- short-circuited Mo(110)/Hf$_{0.5}$Zr$_{0.5}$O$_2$(001)/Mo(110) capacitor with a polar Pca2_1 film, 8 cation planes thick, ordered alloy, bcc Mo strained to fit the film, abrupt single-domain model, polarization counted from cubic fluorite, with 1/6 O removed for each outermost cation at its top interface, polarized away from the top interface: PBEsol on r2SCAN+rVV10 geometries (remark: not checked against measurements) out-of-plane electric field in the film (negative if it opposes the polarization) -0.6 MV/cm